First-principles data

r2SCAN predicts that HgCu<sub>2</sub>SiSeS<sub>3</sub> [Cm, No. 8] has a net spin moment of 0.00 μ_B/atom.

r²SCAN+D4 predicts that Th<sub>2</sub>GeI<sub>2</sub> [R-3m, No. 166] has a modulus of rigidity of 13 GPa and a Young's modulus of elasticity of 34 GPa.

the study of adsorption in HSE06 (starting from r²SCAN's structures) predicts that the (100) surface plane of Zr<sub>6</sub>ScN<sub>8</sub> [Fm-3m, No. 225] has a H adsorption energy (HSE06) of -0.832 eV.

r2SCAN predicts that CsReP<sub>2</sub>O<sub>8</sub> [P-3, No. 147] has a calculated density of 4.45 g cm⁻³, an energy above the lowest-energy combination of other phases of 20 meV per atom and an atomisation energy per atom of 5.31 eV per atom.

r²SCANh predicts that NbCu<sub>24</sub>P<sub>7</sub>Se<sub>16</sub>S<sub>16</sub> [Cm, No. 8] has a calculated band gap of 1.54 eV.

r2SCAN predicts that Sr2YFe3O8 [P4/mmm] has a net spin moment of 0.00 μ_B/atom.

an optimally tuned hybrid (PBE-based, with a spin-orbit correction) gives Mg<sub>2</sub>SeS [R-3m, No. 166] a min. direct gap minus E<sub>g</sub> (optimally tuned hybrid DFT) of 0.91 eV.

r2SCAN gives Cu<sub>4</sub>MgCa [F-43m, No. 216] a calculated density of 5.70 g cm⁻³, an energy above the lowest-energy combination of other phases of 0 meV per atom, an atomisation energy per atom of 3.35 eV per atom and a density of states at the Fermi level of 0.55 per eV per atom.

r²SCAN+rVV10 predicts that Se<sub>i</sub> in Sc<sub>3</sub>SbTe<sub>2</sub> [Immm, No. 71] has a Se binding energy (one added atom) of -0.98 eV, a partial atomic volume of a single added Se atom of 43.4 Å^3 and a net cell magnetic moment change ΔM for one added Se atom of 0.00 Bohr magnetons.

r²SCAN+rVV10 gives MnYRbTe<sub>3</sub> [Cmcm, No. 63] a bulk modulus of 23 GPa.

a search for hops corrected in HSE06 (with a learned potential, which alone relaxed some or all structures) gives Ti<sub>2</sub>LuNaO<sub>6</sub> [Pmn2<sub>1</sub>, No. 31] (ion: H, by: interstitial, directions: 1) a hydrogen interstitial migration energy along the most favorable pathway (HSE06) of 0.607 eV.

r2SCAN gives Au<sub>12</sub>Cu<sub>6</sub>Li [R-3, No. 148] a net spin moment of 0.00 μ_B/atom.

r2SCAN predicts that Cl<sub>i</sub> in WScN<sub>3</sub> [R3c, No. 161] has a partial atomic volume of a single added Cl atom of 22.3 Å^3 and a net cell magnetic moment change ΔM for one added Cl atom of 0.00 Bohr magnetons.

r²SCAN+U gives güggenite (MgCu<sub>2</sub>O<sub>3</sub>) a calculated density of 5.57 g cm⁻³ and an energy above the lowest-energy combination of other phases of 19 meV per atom.

B3LYP gives YInAs<sub>2</sub>O<sub>8</sub> [I-4m2, No. 119] a calculated minimum direct band gap of 4.51 eV, a calculated band gap with SOC of 4.51 eV, a calculated density of 5.14 g cm⁻³ and an energy above the lowest-energy combination of other phases of 42 meV per atom.

HSE06+D3 gives SbAsSe<sub>3</sub> [Pnma, No. 62] a formation energy per atom of -0.18 eV per atom.